Computed values

At the r2SCAN level, ordered Mg$_{0.75}$Zn$_{0.25}$Se$_{0.25}$Te$_{0.75}$ (space group Cm, no. 8) ((100) biaxial strain, ε = -0.75%) shows a softest optical mode frequency at q = 0 (negative if unstable) of 42.16 cm^-1.
At the PBEsol level, ScLiO2 (space group R-3m) shows a softest optical mode frequency at q = 0 (negative if unstable) of -133.9 cm^-1, a mean electronic dielectric constant ε$_{∞}$ of 3.769, a directionally averaged long-wavelength refractive index of 1.941 and a signed birefringence (n$_{ε}$ − n$_{ω}$) of -0.296.
At the HSE06+D3(BJ) level, tetradymite-type Bi$_{2}$Se$_{2}$Te (+1.5% equibiaxial strain in (0001), other strain components zero) shows a softest optical mode frequency at q = 0 (negative if unstable) of 44.27 cm^-1.
At the PBEsol level, CoPdNi$_{2}$ (space group R3m, no. 160) ((0001) biaxial strain, ε = +1.2%) shows a softest optical mode frequency at q = 0 (negative if unstable) of 82.30 cm^-1.
At the PBEsol level, ordered Y$_{2}$Hf$_{0.5}$Zr$_{0.5}$N$_{3}$ (space group C2/m, no. 12) ((001) biaxial strain, ε = -2.4%) shows a softest optical mode frequency at q = 0 (negative if unstable) of 134.2 cm^-1.
At the PBEsol level, ordered SnGe$_{1.5}$Si$_{0.5}$N$_{4}$ (space group R3m, no. 160) (+1.5% uniaxial strain parallel to [0001]) shows a softest optical mode frequency at q = 0 (negative if unstable) of 117.2 cm^-1, a direction-averaged lattice contribution to the thermal conductivity at 300 K of 11.60 W/m·K, a κ$_{L}$ (⊥ c, 300 K) of 12.16 W/m·K and a direction-averaged lattice contribution to the thermal conductivity at 300 K with every element isotopically pure of 11.84 W/m·K.
At the MACE-MPA-0 (machine-learned potential) level, NaLaSnO$_{4}$ (space group P4/nmm, no. 129) shows a softest optical mode frequency at q = 0 (negative if unstable) of -31.75 cm^-1.
According to PET-OMat-S (machine-learned potential), TiPTe (space group Immm) has a softest optical mode frequency at q = 0 (negative if unstable) of 97.36 cm^-1.
At the PET-MAD-S 1.6 (machine-learned potential) level, AuCu2SiS4 (space group I-42m) shows a softest optical mode frequency at q = 0 (negative if unstable) of 28.21 cm^-1.
At the MACE-MPA-0 (machine-learned potential) level, Ga$_{2}$Te$_{5}$ (space group I4/m, no. 87) shows a softest optical mode frequency at q = 0 (negative if unstable) of 53.94 cm^-1.
According to PBEsol, BeCd$_{2}$ZnTe$_{4}$ (space group R3m, no. 160) (+3% equibiaxial strain in (0001), other strain components zero) has a softest optical mode frequency at q = 0 (negative if unstable) of 28.08 cm^-1.
At the HSE06+D3(BJ) level, SbP$_{3}$O$_{4}$F$_{4}$ (space group P1, no. 1) shows a softest optical mode frequency at q = 0 (negative if unstable) of 50.04 cm^-1.